First-principles data

| compound | space group | functional | wavenumber of the lowest-lying optical phonon at the Brillouin zone centre (negative if imaginary) [cm-1] |
|---|---|---|---|
| monoclinic GaIn₃N₂As₂ | Cm, No. 8 | r2SCAN | 48.80 |